Within RPBE//r2SCAN+rVV10, the reaction Cl* + H* → HCl(g) (recombinative desorption) at neighbouring atoms of two dimers in one row (Si-Cl and C-H) on otherwise H-covered Si(001)-2×1 (2.36 nm² cell) (remark: not checked against measurements; other bonds change too; the surface rearranged as it relaxed) is found to have a reaction energy to the separated products of 3.16 eV, a pre-desorption reaction energy (to adsorbed products) of 3.21 eV and a ΔE_des of the gaseous product of -0.05 eV.
Within ωB97M-V with measured sublimation enthalpies, the reaction Mo(PhEt)2(g) + 16 HCOOH(g) → Mo(s) + 32 CO(g) + 26 H2(g) (PhEt: ethylbenzene) (remark: this method missed its lab check) is found to have a 298 K reaction enthalpy of 25.22 eV.
Within HSE06, P on O's site in B-Ta2O5 (C2/c) (on the 8f site with 2 Ta neighbours at a mean 1.92 Å) (remark: a lower state may be missing; not checked against measurements) is found to have a most positive stable charge state of 7 e and a minimum stable charge q_min of -1 e.
Within scalar-relativistic PBE0, a neutral Ne atom interacting with a neutral Cd atom in vacuum (state: lowest found, energy reference: free atoms) (remark: not checked against measurements) is found to have a V(r = 0.2 Å) of 8860.3 eV, a V(r = 0.25 Å) of 5450.0 eV, a V(r = 0.3 Å) of 3571.8 eV, a V(r = 0.35 Å) of 2477.8 eV, a V(r = 0.4 Å) of 1786.1 eV and a V(r = 0.45 Å) of 1300.6 eV.